DFT results

Task: estimate the HSE06 on r²SCAN+rVV10 geometries result for an SnS-type monolayer of PbGeSSe (Ge and S above, Pb and Se below) (relaxed from a polar start) (remark: not checked against measurements; another form is lower than the polar one).
Answer: in-plane 2D polarization 350 pC/m, ΔV (vacuum above minus vacuum below) -1.199 V and Z_eff per metal atom over its polar displacement 4.1 e